First-principles data

With r²SCAN, we obtain for the (113) surface of PtThO (P4/nmm) a surface formation energy of 1.30 J/m2.
Calculations on the (101) surface of LiAlGeSe4 (I-4) with r²SCAN (remark: perhaps lowered by a distortion) yield a surface formation energy of 0.53 J/m2.
Calculations on tetragonal FeCsTe₂(105) (I-4m2, #119) with r2SCAN+rVV10 yield a surface formation energy of 0.40 J/m2.
Calculations on monoclinic Mo₂B₂O₉(010) (Pm, #6) with r²SCAN (remark: perhaps lowered by a distortion) yield a surface formation energy of 1.25 J/m2.
Calculations on B31 nickel monosilicide(111) (spin-restricted) with r²SCAN yield a surface formation energy of 1.81 J/m2.
With r²SCAN, we obtain for chalcopyrite SnBeP₂(211) (remark: may be polar) a surface formation energy of 1.03 J/m2.
Calculations on monoclinic Ni₂TcB₂(31-2) (C2/m, #12) (spin-restricted) with r²SCAN yield a surface formation energy of 2.37 J/m2.
Calculations on the (110) surface of La2Re2O7 (Fd-3m) with r²SCAN (remark: may be polar) yield a surface formation energy of 1.23 J/m2.
Calculations on cubic AlTaOs₂(331) (Fm-3m, #225) with r²SCAN yield a surface formation energy of 3.46 J/m2.
Calculations on orthorhombic lithium ozonide(110) (Imm2, #44) with r²SCAN yield a surface formation energy of 0.20 J/m2.
Calculations on tetragonal Al₃CoCr₄(104) (P4/mmm, #123) with r²SCAN yield a surface formation energy of 2.16 J/m2.
Calculations on orthorhombic Zn₃CuRuNi(115) (Amm2, #38) (spin-restricted) with r²SCAN yield a surface formation energy of 1.85 J/m2.
Calculations on orthorhombic CdNdFrPo₂Te(010) (Cmcm, #63) with r2SCAN+rVV10 yield a surface formation energy of 0.36 J/m2.
Calculations on the (100) surface of LiBaSr2Sc2GaAs2O5 (I-4m2) with r²SCAN yield a surface formation energy of 1.06 J/m2.
Calculations on the (211) surface of ZrNb3Mn8 (P-4m2) with r²SCAN yield a surface formation energy of 2.15 J/m2.
Calculations on the (210) surface of YSiO2N (Pnma) with r²SCAN yield a surface formation energy of 1.20 J/m2.
Calculations on B3 magnesium telluride(331) with r²SCAN (remark: may be polar) yield a surface formation energy of 0.56 J/m2.
Calculations on tetragonal Fe₂Ti₄Mg(110) (I4/mmm, #139) with r²SCAN yield a surface formation energy of 1.67 J/m2.
With r²SCAN, we obtain for trigonal ZnCr₂(10-10) (P-3m1, #164) a surface formation energy of 1.85 J/m2.
With r²SCAN, we obtain for hexagonal AlFe₃Ti₂(10-10) (P6₃/mmc, #194) a surface formation energy of 2.51 J/m2.
With r2SCAN+rVV10, we obtain for orthorhombic TlNaBr₄(101) (P2₁2₁2₁, #19) a surface formation energy of 0.18 J/m2.
With r2SCAN+rVV10, we obtain for triclinic K₂SiC₂₃NPF₁₂(001) (P1, #1) a surface formation energy of 0.25 J/m2.
Calculations on monoclinic HgGeSe(111) (P2₁/m, #11) with r2SCAN+rVV10 (remark: perhaps lowered by a distortion) yield a surface formation energy of 0.38 J/m2.
With r2SCAN+rVV10, we obtain for the (111) surface of Zn6SbAs3 (Ia-3) a surface formation energy of 0.48 J/m2.